{"formula": "CaSn", "sg": "Cmcm, no. 63", "case": "lattice parameters set to CaAg values", "xc": "r2SCAN meta-GGA", "mean distance to the nearest neighbour [Å]": 3.049, "mean distance from the Sn site to its 9 nearest neighbours [Å]": 3.135}